Calculated properties

| formula | case | theory | remark | energy of the product relative to the separated reactants [eV] |
|---|---|---|---|---|
| Ge(100)-(2×1):Cl with one Cl on each dimer atom | etch step (*Ge)2(*GeCl)GeCl + F(g) → (*Ge)2GeClF + *GeCl• (F• breaking the Ge-Ge dimer bond), lateral cell area of 1.28 nm² | HSE06-D3(BJ)//r²SCAN+rVV10 with a ωB97M-V cluster correction | not checked against measurements | -2.97 |